{"compound": "aqueous cleavage of the Si-O bond of Si(OH)-O at a corner of the cage Si4O6, whose other corners bear H (a cluster model of SiO2) by OH⁻", "system": "with 3 extra explicit water molecules and 1 M etchant, via an associative route", "method": "r²SCAN-D4/SMD//B3LYP-D4", "remark": "this method missed its lab check; the change with temperature is unreliable", "base-10 logarithm of the per-bond Eyring rate in s⁻¹ at 80 °C and an etchant concentration of 1 mol L⁻¹": 3.8}
{"compound": "Ge–Si bond cleavage in Ge(GeH3)(SiH3)(OH)-SiH3 (a cluster model of SiGe) by F⁻ in aqueous solution", "system": "direct mechanism with no adduct intermediate, 3 additional explicit waters, etchant concentration 1 mol/L", "method": "r²SCAN-D4/SMD//B3LYP-D4", "remark": "this method missed its lab check; the change with temperature is unreliable; rough, as its top isn't a saddle; ωB97M-V's barriers for Ge and SiGe are far above those from measured etch rates", "base-10 logarithm of the per-bond Eyring rate in s⁻¹ at 80 °C and an etchant concentration of 1 mol L⁻¹": -9.6}
{"compound": "Si–Si oxidation by HO2⁻(aq) in silicon modeled as the Si(OH)3-SiH3 cluster", "system": "1 M etchant, +4 explicit H2O, multi-step oxidation", "method": "ωB97M-V/C-PCM//B3LYP-D4", "remark": "this method missed its lab check; the change with temperature is unreliable", "base-10 logarithm of the per-bond Eyring rate in s⁻¹ at 80 °C and an etchant concentration of 1 mol L⁻¹": 6.1}
{"compound": "Hf-O bond breaking by OH⁻(aq) in HfO2 modeled as a Hf(OH)2F-OHf(OH)3 cluster", "system": "3 additional explicit water molecules, 1 M etchant, hydrolysis", "method": "PBE0-D3(BJ)/SMD//B3LYP-D4", "remark": "this method missed its lab check; the change with temperature is unreliable; the metal has fewer neighbors than in many solids, so may react far more easily than its film; the metal may hold too few waters; ωB97M-V's barriers on metals are below measured ones; forms with a further bridge, which can be much lower, were left out", "base-10 logarithm of the per-bond Eyring rate in s⁻¹ at 80 °C and an etchant concentration of 1 mol L⁻¹": 5.2}